{"compound": "hydroxylated α-cristobalite SiO2(101) (single silanols, 4.9 OH/nm²)", "system": "band of the O-H stretch of hydrogen-bonded OH bonded to Si (one mode per cell) at the reacting site after the step O-HfCl2(OH)* + H2O → O-HfCl(OH)2* + HCl (earlier: HfCl4 binds at O-H and loses Cl as HCl, then H2O replaces the grafted group's Cl with OH, releasing HCl), 1.6 nm² surface cell", "method": "PBEsol", "remark": "not checked against measurements; the product may have lower forms; rough, from few k-points", "per-cell infrared absorption intensity summed over x and y in the surface plane [km/mol]": 1800}